compound & space group & theory & r2SCAN high-frequency relative permittivity \\
\hline
CsTlWO4 & Pnma & r2SCAN meta-GGA & 3.24 \\
HgXe & Pm-3m & r2SCAN meta-GGA & 3.26 \\
MgO4S & Cmcm, No. 63 & r2SCAN meta-GGA & 2.51 \\
CsK2Cd3P3 & P-62m & r2SCAN meta-GGA & 8.41 \\